Simulation summary

Task: estimate the DD-PBE0 on HSE06 geometries result for Cr substituting for Si in α-quartz silicon(IV) oxide (space group P3221, No. 154) (charge -1, spin 3/2, about C2 symmetry, nucleus: Si with 4 O at 1.57 to 1.63 Å, 3.2 Å from the atom with the most spin, mean of 2 alike) (remark: the isotropic part lacks core polarization).
Answer: isotropic ²⁹Si hyperfine coupling a -7.39 MHz and axial ²⁹Si hyperfine coupling b (A∥ = a + 2b) -0.73 MHz

Task: estimate the PBEsol on HSE06 geometries result for the complex formed by C at an interstitial site and N at an interstitial site in c-elemental silicon (charge 0, spin 1/2, about Cs symmetry, nucleus: Si with 1 C at 1.79 Å and 3 Si at 2.33 to 2.39 Å, 1.79 Å from the atom with the most spin) (remark: the isotropic part lacks core polarization).
Answer: isotropic ²⁹Si hyperfine coupling a 14.6 MHz and axial ²⁹Si hyperfine coupling b (A∥ = a + 2b) 1.19 MHz

Task: estimate the HSE result for interstitial F next to interstitial F in 4H-SiC (space group P63mc) (4H polytype, charge -1, spin 1/2, about Cs symmetry, nucleus: Si with 4 C at 1.81 to 1.90 Å, 1.81 Å from the atom with the most spin, mean of 2 alike) (remark: this charge is never the stable one; the isotropic part lacks core polarization).
Answer: isotropic ²⁹Si hyperfine coupling a 25.3 MHz and axial ²⁹Si hyperfine coupling b (A∥ = a + 2b) 0.76 MHz

Q: What does HSE give for Ta at an interstitial site in beta-trisilicon tetranitride (charge +2, spin 3/2, about S6 symmetry, nucleus: Si with 4 N at 1.73 to 1.74 Å, 5.76 Å from the atom with the most spin, mean of 6 alike) (remark: the isotropic part lacks core polarization)?
A: The isotropic ²⁹Si hyperfine coupling a is -0.32 MHz and the axial ²⁹Si hyperfine coupling b (A∥ = a + 2b) is -0.10 MHz.

Task: estimate the DD-PBE0 on HSE06 geometries result for the complex formed by C substituting for N and an O monovacancy in sinoite (disilicon dinitride oxide) (charge +2, spin 1/2, about C1 symmetry, nucleus: Si with 1 O at 1.62 Å, 2 N at 1.71 to 1.75 Å and 1 C at 1.80 Å, 1.8 Å from the atom with the most spin) (remark: the isotropic part lacks core polarization).
Answer: isotropic ²⁹Si hyperfine coupling a 40.0 MHz and axial ²⁹Si hyperfine coupling b (A∥ = a + 2b) -1.23 MHz